Simulation summary

Calculations on CsNF6 [R-3m] with r2SCAN meta-GGA yield a N quadrupolar coupling magnitude of 0.018 MHz, a highest nuclear quadrupole resonance frequency of nitrogen of 0.013 MHz, an EFG V_zz (F) of 38.1 ×10²¹ V/m² and a quadrupole asymmetry parameter for fluorine of 0.02.